Calculated properties

| Compound | Case | Method | Remark | Result |
|---|---|---|---|---|
| the reaction C6H6* → cyclo[CCHCHCHCHCH]* + H* on Ru(0001) | - | r2SCAN+rVV10//rev-vdW-DF2 | not checked against measurements | energy of reaction with all species adsorbed separately 0.26 eV |
| bare Mo(110) surface | reaction MoO2Cl2 → MoO2Cl* + Cl* at a full inhibitor layer of chlorotrimethylsilane (bound by SiMe3Cl → SiC3H9* + Cl*; 2.0 per nm²), less one molecule per cell,, slab cell with a surface area of 1.54 nm² | rev-vdW-DF2//r2SCAN+rVV10 | not checked against measurements | energy change of reaction from isolated reactants to adsorbed products -5.09 eV |